SnSi3 in P3m1, (11-20) surface, 10.0 Å film, hydrogen-capped; r2SCAN; EA 3.33 eV
InSb-I, (110) surface, 9.2 Å thick film; PBEsol; γ_surf 0.44 J/m2
tetragonal Ru-Ni-Al compound RuNiAl2 in P4/mmm, (110) surface, 6.4 Å thick film; vdW-DF-cx; N(E) within ~0.2 eV of E_F 0.516 states/eV per atom
B27 TiSi, (001) surface, 10.0 Å thick film; PBEsol; work function 4.20 eV
tetragonal ZrSnO4 (zirconium tin oxide) in I41/amd, (001) surface, 3.4 Å thick film; PBEsol; IP 6.35 eV
rock-salt TiN, (001) surface, 8.4 Å thick film; PBEsol; mean nearest-neighbor separation 2.034 Å; slab thickness d between the centres of the outermost atoms 6.398 Å; smallest interatomic separation 1.966 Å
α-Si3N4, point defect C(N) (site 1 of 4), site fraction 1/16; PBEsol; net magnetic moment of the simulation cell (spin only) 1 Bohr magnetons; largest local spin magnetic moment μ_spin 0.351 Bohr magnetons
1T-VTe2; r²SCAN+D3(BJ); cell parameter a 3.697 Å; length of lattice vector c 6.492 Å; D_calc 6.617 g/cc; mean nearest-neighbor separation 2.709 Å; average spacing between adjacent layers 6.492 Å [lab value: a = 3.689, c = 6.405 Å (CdI2 type)]